subsurface interstitial F under the Si-terminated tetragonal WSi2(112) surface, the most weakly bound atom of an adsorbed layer of 4.8 F atoms/nm² (4 per cell), with the others left on the surface, most stable site 2.15 to 4.3 Å deep
functional: r2SCAN+rVV10 on rescaled rev-vdW-DF2 geometries
remark: the same calculation in rev-vdW-DF2 missed its lab check on pure metals; metastable, as a structure with a displaced host atom lies lower
energy relative to F on the surface: 6.24 eV

subsurface F_i at the Si-terminated hexagonal MoSi₂(10-11) surface, 4 F adatoms per cell (5.6 nm⁻²), the most weakly bound one moved to its preferred site between 2.15 and 4.3 Å deep while the rest remain adsorbed
functional: rev-vdW-DF2
remark: this method missed its lab check on pure metals; metastable, as a structure with a displaced host atom lies lower
energy relative to F on the surface: 4.86 eV